{"compound": "RbBeBr₂Cl", "space_group": "Cmc2₁", "method": "HSE06", "remark": "doubtful: it includes the strain energy of another functional's geometry", "energy of mixing from RbBeCl3 and RbBeBr3 in the Cmc21 structure [meV/atom]": -2.647}